Calculated properties

The mean line of the regular O atoms inside the amorphous SiO2 in a stack of SiO2/Ge(001) was studied in HSE06 ΔSCF (remark: one small model of the interface), where its E_B(O 1s) relative to the Ge VBM, calibrated with one experimental line equals 532.10 eV. the reaction Ru(cod)* → Ru* + cod* on Ru(0001) (cod: 1,5-cyclooctadiene) was studied in harmonic transition-state theory on rev-vdW-DF2 (remark: this method missed its lab check on barriers; DFT didn't follow the whole path), where its log10 of the forward rate constant in s⁻¹ at 200 °C equals -1.8, its log10 of the forward rate constant in s⁻¹ at 300 °C equals 0.7, its log10 of the forward rate constant in s⁻¹ at 400 °C equals 2.5 and its log10 of the backward rate constant in site⁻¹ s⁻¹ at 300 °C and unit coverages equals -0.3. Within PBEsol on r²SCAN+rVV10 geometries, a (11-20)-cut slab of B4 (wurtzite, P63mc) GaN with 10 cationic layers and vacuum on both sides (ε_∥ = +2% (biaxial), no surface passivation) (remark: not checked against measurements) is found to have a surface energy σ (mean of both faces, relative to the equally strained crystal) of 1.75 J/m2, an energy relative to the bulk wurtzite (P63mc) phase without strain of 347.6 meV per cation, an energy of the equally strained crystal that it was cut from relative to the bulk wurtzite (P63mc) phase without strain of 23.1 meV per cation and an absolute electrostatic potential energy difference between the vacuum regions on either side of the slab of 0.00 eV. Within dielectric-dependent range-separated hybrid r²SCAN, titanium atom replacing tungsten in a free-standing 2H-WS2 monolayer (remark: depends on the cell's size; such values missed their lab check) is found to have a charge-state transition level (0/+) referenced to the VBM of 0.22 eV, a charge-state transition level (0/+) under the CBM of 2.70 eV and a charge-state transition energy E(+1/0) on the absolute vacuum scale of -6.21 eV. Ta5As4 [I4/m] (relaxed using the r2SCAN functional) was studied in DFT (PBEsol), where its mean Fermi velocity v_F equals 4.07 ×10⁵ m/s. Ge (Fd-3m) with Sb on 3.12% of the Ge sites (1.4×10²¹ cm⁻³) (periodic array of neutral dopants, at the undoped r2SCAN lattice, conduction band edge taken at L) was studied in r2SCAN meta-GGA (remark: not checked against measurements), where its SOC-induced change in E_F − E_CBM (undoped host, rigid-band approximation, same electron concentration) equals 0.000 eV. Within LAK on r²SCAN geometries, a Ga atom (bonded to 4 O; 2.49 Å from the defect) at an O vacancy holding two H (charge 0; as two H on metals; the missing O was bonded to 1 In and 2 Ga; nearest metals Ga at 1.8 Å, In at 2.1 Å, Ga at 2.9 Å, Ga at 3.0 Å and Ga at 3.3 Å) in amorphous In-Ga oxide (In:Ga = 1:1) (remark: such values missed their lab check; a learned potential made the glass; includes a lasting rearrangement of the glass) is found to have a C_Q(⁷¹Ga) of 28.6 MHz. gaseous GaBr2I (name: dibromoiodogallium) was studied in ωB97M-V without VV10//ωB97X-D3(BJ) (remark: not checked against measurements), where its static isotropic electronic polarizability α_iso equals 15.9 Å3. A surface Ti atom (bonded to 3 N; level with the surface's top heavy atom; one of 12 alike) of bare TiN(111), ending in Ti was studied in r²SCAN ΔSCF on r²SCAN+rVV10 geometries (remark: its lab check passed, but had no case like this), where its E_B(Ti 2p3/2) − E_B(substrate Ti 2p3/2) equals -0.80 eV, its Ti 2p3/2 XPS shift due to initial-state effects, measured from the substrate's own peak equals -0.75 eV and its ΔBE_final(Ti 2p3/2) vs. substrate peak equals -0.05 eV. Within r²SCAN-D4//ωB97X-D3(BJ), gaseous TiF (name: titanium monofluoride) (remark: not checked against measurements) is found to have an adiabatic IP of 7.13 eV, a vertical electron affinity (VEA) of 0.72 eV, an electron affinity (adiabatic) of 0.72 eV and an anion vertical detachment energy of 0.77 eV. Within ωB97X-D3(BJ), gaseous Ru(O)H⁺ (triplet, cation of: hydridooxoruthenium) (remark: a ground state's spin is unsure) is found to have a Hirshfeld charge of the ruthenium atom of 1.06 e, a Hirshfeld charge of the oxygen atom of -0.08 e, a Hirshfeld charge of the hydrogen atom of 0.02 e, an integrated spin density on the Ru atom (Hirshfeld partitioning) of 1.51, an integrated spin density on the O atom (Hirshfeld partitioning) of 0.47 and an integrated spin density on the H atom (Hirshfeld partitioning) of 0.02. Within rev-vdW-DF2, the dissociation of adsorbed SiH3SiH2SiH2 into adsorbed SiH3SiH2 and adsorbed SiH2 on the Ru/Si-terminated (110) surface of CsCl-type RuSi (remark: not checked against measurements; an adsorbate has partly split; a bond is so stretched that an adsorbate may be little more than its pieces) is found to have a Δ_rE for separately adsorbed species of 0.13 eV. Within r2SCAN meta-GGA, Cr on Hf's site in HfO2 [P42/nmc] (remark: this charge state isn't settled) is found to have a Q_Bader(Cr), q = +2 of 2.26 e, a Q_Bader(Cr), q = +1 of 2.17 e, a Q_Bader(Cr), q = 0 of 2.06 e, a Q_Bader(Cr), q = -1 of 1.88 e, a Q_Bader(Cr), q = -2 of 1.50 e and a Q_Bader(Cr), q = -4 of 1.12 e. the aqueous cleavage of the In-As bond of InCl2(H2O)-AsH2 (a cluster model of InAs) by HF (3 further explicit waters, etchant at 1 mol/L, a path on which the metal first binds the new group) was studied in LC-ωPBE-D3(BJ)/SMD//B3LYP-D4 (remark: this method missed its lab check; the change with temperature is unreliable; the metal has fewer neighbors than in many solids, so may react far more easily than its film; the metal may hold too few waters; ωB97M-V's barriers on metals are below measured ones), where its log10 of the pseudo-first-order Eyring rate constant per bond in s⁻¹ at 80 °C and 1 mol/L etchant equals 3.9. O vacancy with added N near the amorphous SiO2/amorphous InGaZnO4 interface (model 2) (1.2 angstroms inside the InGaZnO4 (amorphous) from interface 1) was studied in HISS (remark: one site in one model; the defect moves or rebonds away from this site; a nearby site is lower; a lower structure may be missing; not checked against measurements), where its energy required to remove the N atom to a free neutral atom at fixed defect charge +2 equals 1.28 eV and its N binding energy with E_F at midgap of a-InGaZnO4 (free-atom reference, positive = bound) equals 1.60 eV. the gas-phase reaction AsH2(nPr) → AsH3 + propene was studied in transition-state theory on CCSD(T)//PBE0-D3(BJ) (remark: not checked against measurements), where its log10 of the high-pressure-limit rate constant in s⁻¹ at 200 °C equals -15.2, its log10 of the high-pressure-limit rate constant in s⁻¹ at 300 °C equals -10.1 and its log10 of the high-pressure-limit rate constant in s⁻¹ at 400 °C equals -6.6. The reaction H* + H* → H2(g) (recombinative desorption) at an adatom and the nearest rest atom (Si-H and Si-H) on otherwise clean adatom-terminated Si(111)(2×2) (1.54 nm² supercell) was studied in rev-vdW-DF2//r²SCAN+rVV10 (remark: r2SCAN+rVV10 missed its lab check on barriers), where its activation barrier equals 2.12 eV and its reverse barrier height with respect to the products in their adsorbed state equals 0.72 eV. Within ωB97X-D3(BJ), gaseous SbH2⁻ (singlet, anion of: antimony dihydride) is found to have a center-to-ligand Sb-H separation of 1.721 Å and a H–Sb–H interatomic angle of 91 °. Ni(CO)4 adsorbed on Ni/Si-terminated NiSi(010) (axes b < a < c) was studied in optB88-vdW//rev-vdW-DF2 (remark: the same calculation in rev-vdW-DF2 missed its lab check on binding energies), where its Gibbs adsorption energy within the harmonic approximation at 200 °C and 10 Pa equals -0.08 eV, its Gibbs adsorption energy within the harmonic approximation at 300 °C and 10 Pa equals 0.22 eV and its Gibbs adsorption energy within the harmonic approximation at 400 °C and 10 Pa equals 0.51 eV. Within r²SCAN+rVV10, rs-MgO (16-f.u. supercell, 4 Mg replaced with Be) (one quasi-random cell, (111) film clamped to the lattice of VN, space group P1, pseudocubic axes a ≤ b ≤ c) (remark: this method missed its lab check; for one orientation of the dopants; r2SCAN+rVV10 missed a lab check of how strain shifts anatase's soft mode) is found to have a soft-mode frequency along the a axis of 441 cm⁻¹, a soft-mode wavenumber along b of 419 cm⁻¹, an ω_soft (E ∥ c) of 441 cm⁻¹, a fractional soft-mode contribution to ε_ion along a of 0.09, a Δε_soft/ε_ion along b of 0.11 and a relative contribution of the soft mode to the lattice dielectric constant along c of 0.07. ScNi2In [Fm-3m] (single-crystalline, specularity parameter p = 0, average over crystal orientations) was studied in r²SCAN + a Boltzmann size-effect model (remark: not checked against measurements; its bulk resistivity comes from a calculation that missed its lab check), where its 295 K resistivity of a square nanowire, 5 nm × 5 nm cross-section equals 34.0 uOhm cm, its 295 K resistivity of a square nanowire, 10 nm × 10 nm cross-section equals 24.0 uOhm cm, its 295 K resistivity of a square nanowire, 20 nm × 20 nm cross-section equals 19.1 uOhm cm and its 295 K resistivity of a square nanowire, 50 nm × 50 nm cross-section equals 16.4 uOhm cm. the Σ3 asymmetric [1-10] tilt GB with boundary planes (552) and (112) in CsCl-type IrAl was studied in RPBE (remark: not checked against measurements), where its GBE (grain boundary energy) equals 1.287 J/m2. Within RPBE on rescaled r²SCAN geometries, the C-O pair, with C interstitial and O substituting off-center for Ir, in Ir [Fm-3m] (108-site supercell, C–O distance 5.16 Å, no shared host neighbors, C coordinated by 6 Ir and O by 3 Ir) (remark: not checked against measurements; may include binding to the vacancy beside O; the interaction reaches far, so further shells and periodic images may matter) is found to have a binding energy of the complex (positive if association is favoured) of 0.091 eV. Within rev-vdW-DF2, Co(acac)2 on Co(0001) (acac: acetylacetonate) is found to have a shortest cobalt-cobalt bond from adsorbate to surface of 2.46 Å, a shortest C-Co distance (adsorbate C, surface Co) of 2.02 Å, a shortest O-Co distance (adsorbate O, surface Co) of 2.05 Å, a d_max(C-C) within the adsorbate of 1.51 Å, a largest Co-O bond length inside the adsorbate of 1.94 Å and a largest C-O bond length inside the adsorbate of 1.39 Å. Cu [Fm-3m] (under [111] uniaxial compressive stress) was studied in r2SCAN meta-GGA (remark: past the first instability in r2SCAN), where its stiffness of the softest long-wavelength acoustic mode at 14% compressive strain equals -6.5 GPa. Within r2SCAN meta-GGA, interstitial Li in a-C:H (36 at.% H) (lowest-energy site per supercell, averaged over supercells) (remark: not checked against measurements; the glass is a bond-switching model; charge or spin leaves the guest in some cells) is found to have a charge-state transition level (0/+) referenced to the VBM of 1.07 eV. Within r2SCAN meta-GGA, interstitial O in amorphous Ga-Zn oxide (Ga:Zn = 2:1) (charge -2, as an oxide ion, with O bonded to Ga at 1.85 Å, Ga at 1.90 Å, Zn at 1.98 Å) (remark: a learned potential made the glass) is found to have a highest harmonic frequency from a partial Hessian of the defect atoms only of 650 cm⁻¹ and a q_Bader of that O of -1.31 e. charge-compensated Al-doped tetragonal ZrO2 (P42/nmc) with Al on 6.25% of cation sites and vacancies on 1.56% of O sites (fully relaxed, single Zr30Al2O63 SQS) was studied in r²SCAN+rVV10, where its average QTAIM atomic charge of Al equals 2.58 e, its average QTAIM atomic charge of Zr equals 2.69 e and its average QTAIM atomic charge of O equals -1.36 e. Within r²SCAN+rVV10, a Cl atom (in Cl4Ta; bonded to Ta, and to Mo of the surface; one of 2 alike) of the adsorbed product of the step TaCl5 → TaCl4* + Cl* on bare Mo(110) (coverage 0.89 per nm²) (remark: the product may have lower forms) is found to have a bond distance R(Cl–Ta) of 2.42 Å, a length of the Cl-Mo bond to the substrate of 2.60 Å and a z − z(top heavy atom of the adsorbate-free surface) of 2.7 Å. Within ωB97M-V//ωB97X-D3(BJ), the gas-phase dissociative ionization e⁻ + SiCl2(SMe2) → SiCl2⁺ + Me2S + 2 e⁻ (remark: not checked against measurements) is found to have a thermochemical threshold E_th(0 K) of 10.34 eV. Cu_4 on the α-cristobalite SiO2(101) surface, surface F concentration 4.9 nm⁻² (most stable configuration found, no reaction with the surface) was studied in rev-vdW-DF2 (remark: the same calculation in r2SCAN+rVV10 missed its lab check), where its energy per atom to break the cluster up completely into isolated adatoms on the surface equals 1.55 eV, its energy to remove one atom from the cluster as an isolated adatom equals 2.50 eV, its formation energy per atom relative to the bulk metal equals 1.91 eV, its average binding energy per atom of the supported cluster, free-atom reference (positive = bound) equals 1.69 eV and its E_frag (2 + 2 atoms, fragments adsorbed) equals 1.57 eV. the gas-phase reaction Hf(NMe2)3(NiPr2) → Hf(NHiPr)(NMe2)3 + propene was studied in transition-state theory on PBE0-D3(BJ) (remark: not checked against measurements), where its log10 of the high-pressure-limit rate constant in s⁻¹ at 200 °C equals -17.6, its log10 of the high-pressure-limit rate constant in s⁻¹ at 300 °C equals -12.2 and its log10 of the high-pressure-limit rate constant in s⁻¹ at 400 °C equals -8.5.